formula & symmetry & system & method & remark & conduction band minimum below the vacuum level [eV] \\
\hline
Cd2MgSTe2 & Cm & (010) surface plane, 11.0 Å thick layer & PBEsol & - & 3.88 \\
CdZn4S4Se & I-4m2 & (100) surface, 5.8 Å film & HSE06 & - & 3.43 \\
Sc2S3 & R-3c & (10-10) surface, 7.4 Å film & vdW-DF-cx & - & 4.64 \\
Sn2VBaF8 & P-1 & (010) surface plane, 16.5 Å thick layer & r2SCAN & - & 2.41 \\
CaAu3Zn3 & P63/m & (0001) surface, 4.2 Å film & HSE12 & doubtful & 3.33 \\
Ag2HgGeS3Te & Cm & (010) surface, 12.0 Å film & mBEEF & - & 4.94 \\
PBr5 & Pbcm & (010) surface, 8.8 Å film & WC & - & 3.93 \\
ScSbO4 & P21/c & (001) surface, 10.5 Å film & LDA & - & 4.96 \\